At the r2SCAN level, a Si DB (three O back bonds) with the DB atom replaced by As near the interface of SiO2 on the (0001) and (000-1) faces of 4H-SiC (4.6 Å into the amorphous SiO2 from interface 1, the Si face, (0001), of 4H-SiC against SiO2) (remark: one site in one model; one charge is only metastable; the same calculation in HSE06 missed its lab check) shows a Fermi level above the 4H-SiC VBM at which charge states 0 and -1 have equal formation energy of 3.64 eV.